When CuSnO2 (copper tin oxide) (P4mm) is calculated with PBE (remark: doubtful), the density of states within about 0.2 eV of the Fermi level is 0.406 states/eV per atom and the mean Fermi velocity is 3.472 10⁵ m/s.

We ran PBEsol on Sr2AlBiO6 (P4/mmm) (on the lattice of Sr2ScBiO6) (remark: doubtful) and found that its density of states within about 0.2 eV of the Fermi level is 0.156 states/eV per atom.

We ran LAK on OsTcO6 (osmium technetium oxide) (P4/mmm) and found that its density of states within about 0.2 eV of the Fermi level is 0.280 states/eV per atom.

We ran r2SCAN on SnZnO2 (P-6m2) and found that its density of states within about 0.2 eV of the Fermi level is 0.176 states/eV per atom and its mean Fermi velocity is 5.360 10⁵ m/s.